Task: estimate the RPBE//rev-vdW-DF2 result for the reaction CH3CH(CH3)OH* → CH3CH(CH2)OH* + H* on Mo(110) precovered with 2.3 (EtCp) per nm² (1.75 nm² cell).
Answer: energy of the transition state relative to the gas-phase reactant 2.04 eV